Formula  System  Functional  Remark  SOC-induced change in optical effective mass (undoped host, rigid bands, same hole concentration) [%]
heavily germanium-doped BAs (F-43m, 2.3×10²¹ dopant atoms/cm³ on 6.25% of the arsenic sites)  periodic array of neutral dopants, at the undoped r2SCAN lattice  DFT (r2SCAN)  the same calculation in HSE06 missed its lab check  6
tantalum-doped 2H-MoTe2 (P63/mmc) at a doping level of 5.4×10²⁰ atoms/cm³ (4.17% Mo-site substitution)  bulk layered crystal, periodic array of neutral dopants, at the undoped r2SCAN+rVV10 lattice  r2SCAN on r2SCAN+rVV10 geometries  the same calculation in HSE06 missed its lab check  -1